First-principles data

Interstitial Ta in α-Al2O3 (R-3c) (charge +2, spin 1/2, about Ci symmetry, nucleus: O with 4 Al at 1.88 to 2.21 Å and 1 Ta at 2.08 Å, 2.08 Å from the atom with the most spin, mean of 2 alike) was studied in HSE06 (remark: this charge is never the stable one), where its principal ¹⁷O hyperfine value (smallest in size) equals -4.71 MHz, its principal ¹⁷O hyperfine value (middle in size) equals 6.04 MHz, its principal ¹⁷O hyperfine value (largest in size) equals 7.30 MHz and its core-polarization part of the isotropic ¹⁷O hyperfine coupling equals 0.98 MHz.
the reaction Rh(hfac)(CO)2* → Rh(hfac)(CO)* + CO* on Rh(111) precovered with 4.5 C2H5 per nm² (1.57 nm² cell, hfac: hexafluoroacetylacetonate) was studied in RPBE//rev-vdW-DF2, where its energy of the transition state relative to the gas-phase reactant equals 1.11 eV and its energy of the transition state less that on the clean surface, both relative to the gas equals 1.25 eV.
Within r²SCAN on HSE06 geometries, a Ti-for-La substitution in hexagonal lanthanum sesquioxide (charge 0, spin 1/2, about Cs symmetry, nucleus: Ti with 4 O at 1.91 to 2.03 Å, part of the defect and with the most spin) (remark: transition-metal guests' couplings missed their lab check; much of the isotropic part may be the PAW potential's error; the orbital term is left out, and may be large; in a test radical the isotropic part was over 25% off the all-electron value) is found to have an isotropic ⁴⁷Ti hyperfine coupling a of 25.4 MHz.
The band of the wag of NH2 bonded to Al (the lower in wavenumber of 2 such; 2 modes per cell) at the reacting site before the step N-H* + N-Hf(NH2)3* → (N)2Hf(NH2)2* + NH3 (earlier: HfCl4 binds at N-H and loses Cl as HCl, then NH3 replaces the grafted group's Cl with NH2, releasing HCl (three times)) on AlN(10-10), with one NH2 on each top Al and one H on each top N (0.9 nm² cell) was studied in r²SCAN+rVV10, where its harmonic wavenumber (intensity-weighted mean) equals 629 cm-1.
Within LAK with a full core hole on r²SCAN geometries, an O atom (neighbours Ga at 1.85 Å (which has 4 O), In at 2.06 Å (5 O), In at 2.13 Å (6 O)) in amorphous InGaZnO4 (defect-free, quenched sample 5, 1 eV broadening, energy scale calibrated to ZnO's measured peak) (remark: such values missed their lab check; a learned potential made the glass) is found to have an onset of the O K-edge absorption (where the cross-section reaches 0.25 Mb) of 531.92 eV, a centroid of the O K-edge absorption (over 528 to 548 eV) of 538.49 eV, a peak energy of the O K-edge absorption (1st of 2 peaks) of 533.7 eV and a peak energy of the O K-edge absorption (2nd of 2 peaks) of 537.2 eV.
CO adsorbed on the Al(CH3)-precovered (4.0 nm⁻²), Al/Rh-terminated RhAl(110) surface (1.01 nm² surface supercell) was studied in r²SCAN+rVV10//rev-vdW-DF2 (remark: the same calculation in rev-vdW-DF2 missed its lab check on clean surfaces), where its adsorption energy (negative if bound) equals -2.05 eV and its change in adsorption energy from the clean surface (positive if weaker) equals 0.02 eV.
An O atom (bonded to 3 In and 1 Zn; 3.55 Å from the defect) at an O vacancy (charge 0; the missing O was bonded to 3 In; nearest metals In at 1.7 Å, In at 2.0 Å, In at 2.3 Å, Ga at 3.0 Å and Ga at 3.5 Å) in amorphous indium gallium zinc oxide with an atomic ratio of In:Ga:Zn = 3:2:1 was studied in HSE06 on r²SCAN geometries (remark: such values missed their lab check; a learned potential made the glass), where its quadrupole coupling C_Q of ¹⁷O equals -2.75 MHz.
A N-for-O substitution next to a Ga self-interstitial in β-gallium sesquioxide (C2/m) (minimum-energy configuration at every charge state) was studied in r²SCAN (remark: not checked against measurements), where its lowest principal value of the elastic dipole (positive if it expands the crystal) (charge +2, Fermi level at the valence band top) equals 13.1 eV, its middle principal value of the elastic dipole (positive if it expands the crystal) (charge +2, Fermi level at the valence band top) equals 19.6 eV and its highest principal value of the elastic dipole (positive if it expands the crystal) (charge +2, Fermi level at the valence band top) equals 22.3 eV.
The ligand transfer F* + SiCl3(CH3) → Cl* + SiFCl2(CH3), which hands Cl to a top Si atom (originally bonded to 3 O and 1 F) on amorphous SiO2 with 4.1 F/nm² (surface unit cell of 1.45 nm²) was studied in RPBE//r²SCAN+rVV10 (remark: not checked against measurements; one patch of a glass that a learned potential made; the surface is metastable, as it has a lower form), where its adsorption energy before reaction (negative if bound) equals 0.35 eV, its reaction energy (from the separated reactants to the separated products) equals 0.08 eV, its reaction energy (from the separated reactants to the adsorbed products, before desorption) equals 1.64 eV and its desorption energy of the gaseous product equals -1.57 eV.
Within HISS, O vacancy near the amorphous HfO2/amorphous In2O3 interface (3.7 Å into the amorphous In2O3 from interface 1, site bonded to 3 In, E_F at the VBM of amorphous In2O3, vs. O2 molecules) (remark: one site in one model; not checked against measurements) is found to have a formation energy (charge +1) of 1.04 eV and a formation energy (charge 0) of 3.33 eV.
Within r²SCAN+rVV10, a shorted capacitor of tetragonal (P4mm) PbTiO3 (001) on SrO-ended SrRuO3(001) and under Pd(001) (17 cation planes thick, ending in TiO2, cubic perovskite SrRuO3 and fcc Pd strained to fit the film, abrupt single-domain model, polarized away from the top interface) (remark: not checked against measurements) is found to have an out-of-plane strain in the film's middle (relative to the bulk at the same in-plane lattice) of -2.5 % and a mean out-of-plane polar cation-anion offset in the bulk of 0.41 Å.
Within optB88-vdW//rev-vdW-DF2, Si3H8 adsorbed on Si-terminated NbSi2(10-12) precovered with 7.8 CH3 per nm² (1.53 nm² cell) (remark: the same calculation in rev-vdW-DF2 missed its lab check on clean surfaces; the surface itself rearranges; it may split as it lands; an adsorbed state may be short-lived; may include a further rebuilding of the surface; it binds differently on the clean surface) is found to have a change in adsorption energy from the clean surface (positive if weaker) of 0.55 eV.